Compound	Symmetry	Method	Refractive index at long wavelengths	Electronic permittivity	Refractive index at 589 nm	Birefringence at long wavelengths	Birefringence at 589 nm	Abbe number
CsF<sub>6</sub>FeGa	Imma, orthorhombic	r2SCAN+U shifted to the HSE06 gap	1.50	2.24	1.51	0.010	0.010	73